Simulation summary

At the r2SCAN level, TbPtP (space group P-6m2, No. 187) shows an ε′(633 nm) of 1.9 and an ε″(633 nm) of 13.

According to r2SCAN, Ba2Zn4GaSi3 (space group P-4m2, No. 115) has an average Bader charge of Ba of 1.21 e, an average Bader charge of Zn of 0.00 e, an average Bader charge of Ga of -0.20 e and an average Bader charge of Si of -0.74 e.